DFT results

compound	space group	method	small-sphere absorption in water over the 400–700 nm range [μm²/μm³]	small-sphere absorption in water over the 700–1350 nm range [μm²/μm³]
antiperovskite AlSm₃C	-	DFT-r2SCAN	14	5.3
Ga₂Au₃Pd₃	P6̄2m, hexagonal	DFT-r2SCAN	22	5.4
Al₁₀Ir₂Y	Cmcm, orthorhombic	DFT-r2SCAN	10	3.8
BaPt3Al2	P6/mmm	DFT-r2SCAN	31	3.8
Sr2CaZn4Ga3	P-4m2	DFT-r2SCAN	15	6.9
Ti₄AuC₂Bi	P6̄m2, hexagonal	DFT-r2SCAN	15	5.5
Ti2Ga2Al	Cmc21	DFT-r2SCAN	15	5.1
In₂Pd₃	P6₃/mmc, hexagonal	DFT-r2SCAN	18	3.8
Al₃Pt₂Hf	Pmc2₁, orthorhombic	DFT-r2SCAN	16	4.3
Pd₅BaSb₂	Immm, orthorhombic	DFT-r2SCAN	24	7.8
ThOs2Si2	I4/mmm	DFT-r2SCAN	11	8.6
GaZn₂Mg₈	C2/m, monoclinic	DFT-r2SCAN	6.8	2.2